First-principles data

Q: What does r2SCAN give for an In atom (bonded to 5 O; 3.87 Å from the defect) at interstitial H (charge -1; as H on metal; nearest metals In at 1.8 Å, In at 1.9 Å, In at 2.1 Å, Zn at 3.1 Å and In at 3.4 Å) in In-Zn-O in the amorphous phase (In:Zn at. ratio 5:1) (remark: such values missed their lab check, which had only other elements; a learned potential made the glass; the structure isn't a minimum in HSE06; usually not the lowest form at this charge)?
A: The ¹¹⁵In quadrupolar coupling constant C_Q is 315 MHz and the electric field gradient asymmetry parameter is 0.23.

Q: What does LAK on r2SCAN geometries give for an In atom (bonded to 4 O; to 5 O without the defect; 2.51 Å from the defect) at an O vacancy (charge +2; the missing O was bonded to 4 In; nearest metals In at 2.3 Å, In at 2.5 Å, In at 2.5 Å, In at 2.7 Å and In at 3.7 Å) in In2O3 in the amorphous phase (remark: such values missed their lab check, which had only other elements; a learned potential made the glass)?
A: The ¹¹⁵In quadrupolar coupling constant C_Q is -185 MHz.

Q: What does r2SCAN give for an In atom (bonded to 5 O; to 6 O without the defect; 2.18 Å from the defect) at an O vacancy with one H 2.8 Å away (charge -1; as H on metal; the missing O was bonded to 2 In and 2 Ga; the metals nearest to the vacant site are In at 1.8 Å, Ga at 1.9 Å, In at 2.2 Å, Ga at 2.5 Å and Ga at 3.6 Å) in amorphous In-Ga oxide (In:Ga = 2:1) (remark: such values missed their lab check, which had only other elements; a learned potential made the glass; metals trap two of the electrons, and in HSE06 such forms are almost never as stable as charge +1; includes a lasting rearrangement of the glass; the sign means little, as η is near 1)?
A: The ¹¹⁵In quadrupolar coupling constant C_Q is -181 MHz and the electric field gradient asymmetry parameter is 0.91.

Q: What does LAK on r2SCAN geometries give for an In atom (bonded to 5 O; 3.39 Å from the defect) at interstitial H (charge -1; as H on metal; nearest metals In at 1.9 Å, Zn at 2.0 Å, In at 2.2 Å, In at 3.0 Å and In at 3.4 Å) in amorphous In-Zn oxide (In:Zn = 1:1) (remark: such values missed their lab check, which had only other elements; a learned potential made the glass; usually not the lowest form at this charge; includes a lasting rearrangement of the glass)?
A: The ¹¹⁵In quadrupolar coupling constant C_Q is -157 MHz.

Task: estimate the r2SCAN result for an In atom (bonded to 6 O; 1.88 Å from the defect) at an O vacancy (charge +2; the missing O was bonded to 1 In and 2 Ga; nearest metals In at 1.9 Å, Ga at 2.2 Å, Ga at 2.7 Å, Ga at 3.4 Å and Ga at 3.5 Å) in a-InGaZnO (In:Ga:Zn = 3:2:1) (remark: such values missed their lab check, which had only other elements; a learned potential made the glass; includes a lasting rearrangement of the glass).
Answer: ¹¹⁵In quadrupolar coupling constant C_Q 188 MHz and electric field gradient asymmetry parameter 0.72

Q: What does LAK on r2SCAN geometries give for an In atom (bonded to 6 O; 3.80 Å from the defect) at an O vacancy (charge 0; the missing O was bonded to 2 In, 1 Ga and 1 Zn; nearest metals Zn at 1.7 Å, Ga at 1.7 Å, In at 2.4 Å, In at 2.4 Å and Ga at 3.3 Å) in a-InGaZnO (In:Ga:Zn = 4:1:1) (remark: such values missed their lab check, which had only other elements; a learned potential made the glass)?
A: The ¹¹⁵In quadrupolar coupling constant C_Q is -183 MHz.

Task: estimate the r2SCAN result for an In atom (bonded to 6 O at 2.07 to 2.31 Å) in In-Zn-O in the amorphous phase (In:Zn at. ratio 2:1) (quenched sample no. 5, free of defects) (remark: such values missed their lab check, which had only other elements; a learned potential made the glass).
Answer: ¹¹⁵In quadrupolar coupling constant C_Q -157 MHz and electric field gradient asymmetry parameter 0.79

Task: estimate the HSE06 on r2SCAN geometries result for an In atom (bonded to 6 O; 2.82 Å from the defect) at interstitial H (charge +1; as a hydroxyl; nearest metals In at 2.4 Å, In at 2.4 Å, In at 2.8 Å, In at 2.9 Å and In at 2.9 Å) in In-Ga-O in the amorphous phase (In:Ga at. ratio 3:1) (remark: such values missed their lab check, which had only other elements; a learned potential made the glass).
Answer: ¹¹⁵In quadrupolar coupling constant C_Q 266 MHz

Task: estimate the r2SCAN result for an In atom (bonded to 7 O; 3.31 Å from the defect) at an O vacancy (charge +2; the missing O was bonded to 2 In and 1 Ga; nearest metals In at 1.9 Å, In at 2.3 Å, Ga at 2.6 Å, Ga at 3.1 Å and In at 3.2 Å) in In-Ga-O in the amorphous phase (In:Ga at. ratio 1:1) (remark: such values missed their lab check, which had only other elements; a learned potential made the glass).
Answer: ¹¹⁵In quadrupolar coupling constant C_Q -100 MHz and electric field gradient asymmetry parameter 0.48

Task: estimate the HSE06 on r2SCAN geometries result for an In atom (bonded to 5 O; to 4 O without the defect; 3.38 Å from the defect) at an O vacancy holding two H (charge 0; as two H on metals; the missing O was bonded to 3 In and 1 Zn; nearest metals In at 2.0 Å, In at 2.1 Å, Zn at 2.5 Å, In at 2.6 Å and Zn at 3.2 Å) in a-InGaZnO (In:Ga:Zn = 2:1:3) (remark: such values missed their lab check, which had only other elements; a learned potential made the glass).
Answer: ¹¹⁵In quadrupolar coupling constant C_Q -214 MHz

Task: estimate the r2SCAN result for an In atom (bonded to 5 O; 2.67 Å from the defect) at an O vacancy holding two H (charge +2; as one H on metal and a hydroxyl; the missing O was bonded to 1 In and 2 Ga; nearest metals Ga at 1.9 Å, Ga at 2.2 Å, In at 2.8 Å, In at 3.4 Å and In at 3.5 Å) in amorphous In-Ga-Zn oxide (In:Ga:Zn = 3:1:1) (remark: such values missed their lab check, which had only other elements; a learned potential made the glass).
Answer: ¹¹⁵In quadrupolar coupling constant C_Q -274 MHz and electric field gradient asymmetry parameter 0.58

Q: What does HSE06 on r2SCAN geometries give for an In atom (bonded to 5 O; 3.86 Å from the defect) at interstitial H (charge -1; as a hydroxyl; nearest metals Ga at 2.3 Å, Ga at 2.5 Å, Ga at 2.6 Å, Zn at 2.6 Å and In at 2.6 Å) in a-InGaZnO (In:Ga:Zn = 2:1:2) (remark: such values missed their lab check, which had only other elements; a learned potential made the glass; metals trap two of the electrons, and in HSE06 such forms are almost never as stable as charge +1; includes a lasting rearrangement of the glass; the sign means little, as η is near 1)?
A: The ¹¹⁵In quadrupolar coupling constant C_Q is -172 MHz.